When cubic Cu$_{4}$TiSe$_{4}$ in #215 is calculated with DFT-r2SCAN, the theoretical density is 5.80 g cm⁻³, the energy above the lowest-energy combination of other phases is 6 meV per atom and the atomization energy per atom is 3.95 eV per atom.
When Ta2ReTe2 in I4/mmm is calculated with r2SCAN+rVV10, the current spin polarization (I$_{maj}$ − I$_{min}$)/(I$_{maj}$ + I$_{min}$) is 0.0 %, the rms Fermi velocity is 5.06 10⁵ m/s, the min. plasma freq. over all directions is 1.17 eV, the resistivity scaling figure of merit ρ$_{0}$ × λ is 15.5 10⁻¹⁶ Ω m², the product of bulk resistivity and mean free path along the most favourable axis is 10.8 10⁻¹⁶ Ω m² and the highest ρλ among the transport axes is 128.4 10⁻¹⁶ Ω m².
We ran r2SCAN+rVV10 on orthorhombic TlCuHfS$_{3}$ in #63 and found that its magnetic moment is 0.00 Bohr magnetons per atom.
When Hg8Sb3O4F15 in P-1 is calculated with DFT-r2SCAN, the cell volume per atom is 18.2 A^3/atom.